DFT results

crystal, system, functional, result
aqueous [In(C2O4)(H2O)4]⁺, "octahedral, singlet, ligand bound by 2 carboxyl O; ligand, in any protonation state: oxalate", B3LYP-D4/C-PCM with no outer waters, O-H bond length of the most positive H 0.974 Å; zero-point energy 328.7 kJ/mol; coordination number of In 6
aqueous [Ni(C3H2O4)(H2O)4] complex, "octahedral, triplet, ligand bound by 2 carboxyl O; ligand, in any protonation state: malonate", B3LYP-D4/C-PCM with no outer waters, O-H bond length of the most positive H 0.971 Å; zero-point energy 401.1 kJ/mol; coordination number of Ni 6